First-principles data

Crystal & System & Theory & Remark & Result \\
\hline
polar orthorhombic (Pca21) ZrO2 with Y on 6.25% of the cation sites, Sc on 6.25% of the cation sites and compensating vacancies on 3.12% of the O sites & stress-free, one quasi-random Zr28Y2Sc2O62 cell, single domain, axis 1 the long one and 3 along the polarization as counted from fluorite & DFT (LDA) & not checked against measurements; a more distorted form of the stress-free polar phase is lower & elastic stiffness coefficient c11 (Voigt notation) 332 GPa; elastic stiffness coefficient c22 (Voigt notation) 384 GPa; elastic stiffness coefficient c33 (Voigt notation) 390 GPa; elastic stiffness coefficient c23 (Voigt notation) 139 GPa; elastic stiffness coefficient c13 (Voigt notation) 130 GPa; elastic stiffness coefficient c12 (Voigt notation) 161 GPa \\
polar Pca2₁ phase of HfO$_2$ with 3.12 cat.% Mg and compensating vacancies on 1.56% of O sites & (111)-oriented film, ε = +3% (biaxial), one Hf$_{31}$MgO$_{63}$ special quasirandom structure, monodomain, x1 along the long cell axis, x3 along P referenced to fluorite & r2SCAN+rVV10 & not checked against measurements & elastic stiffness coefficient c11 (Voigt notation) 218 GPa; elastic stiffness coefficient c22 (Voigt notation) 369 GPa; elastic stiffness coefficient c33 (Voigt notation) 375 GPa; elastic stiffness coefficient c23 (Voigt notation) 103 GPa; elastic stiffness coefficient c13 (Voigt notation) 45 GPa; elastic stiffness coefficient c12 (Voigt notation) 72 GPa \\
polar Pca2₁ phase of HfO$_2$ with 3.12 cat.% Ba and compensating vacancies on 1.56% of O sites & (111)-oriented film, ε = +3% (biaxial), one Hf$_{31}$BaO$_{63}$ special quasirandom structure, monodomain, x1 along the long cell axis, x3 along P referenced to fluorite & DFT-r2SCAN & not checked against measurements & elastic stiffness coefficient c11 (Voigt notation) 40 GPa; elastic stiffness coefficient c22 (Voigt notation) 308 GPa; elastic stiffness coefficient c33 (Voigt notation) 294 GPa; elastic stiffness coefficient c23 (Voigt notation) 58 GPa; elastic stiffness coefficient c13 (Voigt notation) -52 GPa; elastic stiffness coefficient c12 (Voigt notation) -8 GPa \\
polar Pca2₁ phase of Hf$_{0.5}$Zr$_{0.5}$O$_2$ with 6.25 cat.% Mg and compensating vacancies on 3.12% of O sites & (111)-oriented film, ε = +2% (biaxial), one Hf$_{15}$Zr$_{15}$Mg$_2$O$_{62}$ special quasirandom structure, monodomain, x1 along the long cell axis, x3 along P referenced to fluorite & DFT-r2SCAN & not checked against measurements & elastic stiffness coefficient c11 (Voigt notation) 263 GPa; elastic stiffness coefficient c22 (Voigt notation) 358 GPa; elastic stiffness coefficient c33 (Voigt notation) 371 GPa; elastic stiffness coefficient c23 (Voigt notation) 113 GPa; elastic stiffness coefficient c13 (Voigt notation) 72 GPa; elastic stiffness coefficient c12 (Voigt notation) 92 GPa \\
Ca-Si co-doped wurtzite GaN with 8.33% Ca and 8.33% Si on the cation sites & fully relaxed, single Ga$_{40}$Ca$_4$Si$_4$N$_{48}$ SQS, single domain & DFT (LDA) & not checked against measurements & elastic stiffness coefficient c11 (Voigt notation) 322 GPa; elastic stiffness coefficient c12 (Voigt notation) 130 GPa; elastic stiffness coefficient c13 (Voigt notation) 108 GPa; elastic stiffness coefficient c33 (Voigt notation) 346 GPa; elastic stiffness coefficient c44 (Voigt notation) 83 GPa \\
polar Pca2₁ phase of Hf$_{0.5}$Zr$_{0.5}$O$_2$ with 6.25 cat.% Er and compensating vacancies on 1.56% of O sites & (111)-oriented film, ε = +2% (biaxial), one Hf$_{15}$Zr$_{15}$Er$_2$O$_{63}$ special quasirandom structure, monodomain, x1 along the long cell axis, x3 along P referenced to fluorite & DFT-PBEsol & not checked against measurements & elastic stiffness coefficient c11 (Voigt notation) 295 GPa; elastic stiffness coefficient c22 (Voigt notation) 355 GPa; elastic stiffness coefficient c33 (Voigt notation) 356 GPa; elastic stiffness coefficient c23 (Voigt notation) 112 GPa; elastic stiffness coefficient c13 (Voigt notation) 85 GPa; elastic stiffness coefficient c12 (Voigt notation) 109 GPa \\
Be-Ge co-doped wurtzite AlN with 8.33% Be and 8.33% Ge on the cation sites & fully relaxed, single Al$_{40}$Be$_4$Ge$_4$N$_{48}$ SQS, single domain & DFT-PBEsol & not checked against measurements & elastic stiffness coefficient c11 (Voigt notation) 374 GPa; elastic stiffness coefficient c12 (Voigt notation) 132 GPa; elastic stiffness coefficient c13 (Voigt notation) 104 GPa; elastic stiffness coefficient c33 (Voigt notation) 348 GPa; elastic stiffness coefficient c44 (Voigt notation) 110 GPa \\
Mg-doped wurtzite ZnO with Mg on 4.17% of cation sites & fully relaxed, single Zn$_{46}$Mg$_2$O$_{48}$ SQS, single domain & DFT (LDA) & not checked against measurements & elastic stiffness coefficient c11 (Voigt notation) 220 GPa; elastic stiffness coefficient c12 (Voigt notation) 138 GPa; elastic stiffness coefficient c13 (Voigt notation) 123 GPa; elastic stiffness coefficient c33 (Voigt notation) 235 GPa; elastic stiffness coefficient c44 (Voigt notation) 38 GPa \\
Ca-Zr co-doped wurtzite AlN with 8.33% Ca and 8.33% Zr on the cation sites & single-domain (0001) epitaxial film, -1% biaxial strain, alloy modeled by one Al$_{40}$Ca$_4$Zr$_4$N$_{48}$ SQS & DFT (LDA) & not checked against measurements & elastic stiffness coefficient c11 (Voigt notation) 331 GPa; elastic stiffness coefficient c12 (Voigt notation) 152 GPa; elastic stiffness coefficient c13 (Voigt notation) 126 GPa; elastic stiffness coefficient c33 (Voigt notation) 299 GPa; elastic stiffness coefficient c44 (Voigt notation) 89 GPa \\
In-doped wurtzite AlN with In on 33.3% of cation sites & single-domain (0001) epitaxial film, +2% biaxial strain, alloy modeled by one Al$_{32}$In$_{16}$N$_{48}$ SQS & DFT-r2SCAN & not checked against measurements & elastic stiffness coefficient c11 (Voigt notation) 297 GPa; elastic stiffness coefficient c12 (Voigt notation) 103 GPa; elastic stiffness coefficient c13 (Voigt notation) 98 GPa; elastic stiffness coefficient c33 (Voigt notation) 287 GPa; elastic stiffness coefficient c44 (Voigt notation) 94 GPa \\
polar Pca2₁ phase of HfO$_2$ with 6.25 cat.% Gd and compensating vacancies on 1.56% of O sites & (001)-oriented film, ε = +1% (biaxial), one Hf$_{30}$Gd$_2$O$_{63}$ special quasirandom structure, monodomain, x1 along the long cell axis, x3 along P referenced to fluorite & DFT-PBEsol & not checked against measurements & elastic stiffness coefficient c11 (Voigt notation) 319 GPa; elastic stiffness coefficient c22 (Voigt notation) 366 GPa; elastic stiffness coefficient c33 (Voigt notation) 355 GPa; elastic stiffness coefficient c23 (Voigt notation) 117 GPa; elastic stiffness coefficient c13 (Voigt notation) 99 GPa; elastic stiffness coefficient c12 (Voigt notation) 118 GPa \\
Hf$_{0.5}$Zr$_{0.5}$O$_2$, polar orthorhombic Pca21 structure, O sublattice 1.56% vacant with no charge compensation & fully relaxed (zero stress), one Hf$_{16}$Zr$_{16}$O$_{63}$ SQS realization, single ferroelectric domain, Voigt axes 1 ∥ long lattice vector and 3 ∥ P counted from fluorite & DFT-r2SCAN & not checked against measurements & elastic stiffness coefficient c11 (Voigt notation) 371 GPa; elastic stiffness coefficient c22 (Voigt notation) 395 GPa; elastic stiffness coefficient c33 (Voigt notation) 378 GPa; elastic stiffness coefficient c23 (Voigt notation) 126 GPa; elastic stiffness coefficient c13 (Voigt notation) 108 GPa; elastic stiffness coefficient c12 (Voigt notation) 144 GPa \\